Computed values

Cs2LiTlCl6 (space group Fm-3m, no. 225), (001) biaxial strain, ε = +1.5% / r2SCAN+D3(BJ)-ATM / static εr 18.5
KNa3Pt2H4 (space group P-4m2) / DFT-r2SCAN / static εr 8.2
SrPb3S4 (space group R-3m), -0.5% uniaxial strain along [1-100] / DFT-PBEsol (remark: doubtful) / static εr 58.3
MgY2F8 (space group C2/m, no. 12) / r2SCAN+D3(BJ)-ATM / static εr 8.2
GeSi6C7 (space group R3m, no. 160) / DFT-PBEsol / static εr 10.7
Na2HOBr (space group P21/m, no. 11) / DFT-r2SCAN / static εr 6.5
Sr2CaTe3 (space group P-3m1, no. 164) / DFT-PBEsol / static εr 11.9
MgGaAsO (space group Pca21) / DFT-PBEsol (remark: doubtful) / static εr 14.2
Li2AgBiF6 (space group R3, no. 146) / DFT-PBEsol / static εr 11.9
Ca5P8 (space group C2/m) / DFT-PBEsol (remark: doubtful) / static εr 17.4
SrBe2P2 (space group P-3m1, no. 164) / DFT-PBEsol (remark: doubtful) / static εr 16.0
AgAlSnTeS3 (space group P1) / DFT-r2SCAN / static εr 9.5
CsRbLi2Zn2S4 (space group C2, no. 5) / DFT-PBEsol / static εr 9.8
YNbO4 (space group P2/c, no. 13) / DFT-r2SCAN / static εr 16.6
NaZrO3 (space group C2/m) / DFT-PBEsol / static εr 16.2
Ag2TiF6 (space group P-31m) / DFT-PBEsol / static εr 10.5
K2TiTeO6 (space group Fm-3m, no. 225) / DFT-PBEsol (remark: doubtful: two programs disagree under PBEsol) / static εr 37.2
Li3Lu2ScTe6 (space group P-31m, no. 162) / r2SCAN+D3(BJ)-ATM / static εr 18.5
Li2GaRhO4 (space group P2/m, no. 10) / DFT-r2SCAN / static εr 17.4
LaYMo2N6 (space group Amm2), -0.75% biaxial strain in the (010) plane / DFT-r2SCAN (remark: doubtful) / static εr 25.6
monoclinic CaGe2O5, (001) biaxial strain, ε = -2% / DFT-PBEsol / static εr 12.4 [observed: unstrained CaGe2O5 (phase not stated): static permittivity 10.9 (ceramic, at 10 GHz)]
orthorhombic AgCNS (space group Pnnm) / DFT-PBEsol / static εr 6.3
MgCd2BeSSe3 (space group Pm, no. 6) / DFT-PBEsol (remark: doubtful) / static εr 10.5
RbKAgSb (space group Ama2, no. 40) / DFT-PBEsol (remark: doubtful) / static εr 12.0
Ag2Au2SnPbO4 (space group C2), -0.5% biaxial strain in the (001) plane / DFT-r2SCAN (remark: doubtful) / static εr 14.5
RbLiPtF6 (space group P312) / DFT-PBEsol / static εr 4.9
cubic perovskite CsYbCl3 (space group Pm-3m) / BLYP+D3(BJ) (remark: doubtful) / static εr 9.6
Cd4Mg2Se5Te (space group Cm, no. 8) / DFT-PBEsol (remark: doubtful) / static εr 9.6
NaO (space group P63/mmc, no. 194), under 1.5 GPa pressure / DFT-r2SCAN / static εr 5.8
monoclinic wolframite ScNbO4, (001) biaxial strain, ε = +3% / DFT-PBEsol / static εr 27.7
BaCaAuP (space group F-43m) / DFT-PBEsol (remark: doubtful) / static εr 47.7
RbKPdBr3Cl (space group Pm, no. 6) / DFT-PBEsol (remark: doubtful) / static εr 5.5